Calculated properties

With DFT-r2SCAN, we obtain for Ag_W in ZrWMo2Si4 in Pmm2 (1 out of 4) a N(E) within ~0.4 eV of EF of 0.463 states/eV per atom. With DFT-PBEsol, we obtain for Ta3Nb4W in Pmmm a N(E) within ~0.4 eV of EF of 1.232 states/eV per atom and a ΔH_mix relative to Ta3W5 (Pmmm) and Ta3Nb5 (Pmmm) of 11.62 meV per atom. With DFT (LDA), we obtain for hafnium silicon telluride in P4/nmm a N(E) within ~0.4 eV of EF of 0.234 states/eV per atom. Calculations on neutral V_B (site 3 of 4) in ordered W0.5Mo0.5B2 in R3m (periodic cell with 24 atoms) with DFT (LDA) yield a N(E) within ~0.4 eV of EF of 0.282 states/eV per atom. Calculations on neutral V_Al (6-fold site) in Cu2Al3 in P-3m1 (periodic cell with 45 atoms) with DFT-r2SCAN yield a N(E) within ~0.4 eV of EF of 0.230 states/eV per atom. Calculations on neutral V_Mo in TaMoC2 in P-6m2 (periodic cell with 36 atoms) with DFT-PBE yield a N(E) within ~0.4 eV of EF of 0.462 states/eV per atom. Calculations on S_As in InGaNAs in P3m1 (11.1% S substitution) with DFT-PBE yield a N(E) within ~0.4 eV of EF of 0.264 states/eV per atom. With r2SCAN+rVV10, we obtain for Co substituting for Cu in LaCuGa3 in I4mm (1 in 5) a N(E) within ~0.4 eV of EF of 0.348 states/eV per atom. Calculations on neutral C_i in AlB2-type yttrium diboride in P6/mmm (36-atom supercell at -1% (0001) epitaxial strain) with DFT-r2SCAN yield a N(E) within ~0.4 eV of EF of 0.278 states/eV per atom. With GFN1-xTB (tight binding), we obtain for neutral V_Ge (site 11 of 11) in Ge11C in P3m1 (periodic cell with 36 atoms) a N(E) within ~0.4 eV of EF of 0.260 states/eV per atom. Calculations on neutral V_O in rutile ruthenium dioxide (periodic cell with 24 atoms) with DFT-PBE yield a N(E) within ~0.4 eV of EF of 0.726 states/eV per atom. Calculations on Ga_Sn in ordered Sn0.25Ge0.75 in Fmm2 (1 out of 8) with AM05 yield a N(E) within ~0.4 eV of EF of 0.119 states/eV per atom. Calculations on neutral V_Ru in RuCuAl4 in P4/mmm (periodic cell with 24 atoms) with DFT-PBE yield a N(E) within ~0.4 eV of EF of 0.422 states/eV per atom. Calculations on SrCo2P2 in I4/mmm with PW91 yield a N(E) within ~0.4 eV of EF of 0.681 states/eV per atom, a spin polarization ratio near the Fermi energy of 19.20 % and a largest local magnetic moment (spin contribution) of 0.355 μB. Calculations on Si2CGe in P3m1 with SCAN yield a N(E) within ~0.4 eV of EF of 0.169 states/eV per atom. With DFT-PBEsol, we obtain for N substituting for C (next to 1 Hf and 3 Mo) in MoHf2C3 in P63mc (5.56% N) (remark: doubtful: the average over energy may be far from the value at the Fermi level itself, and can even change the other way) a N(E) within ~0.4 eV of EF of 0.652 states/eV per atom.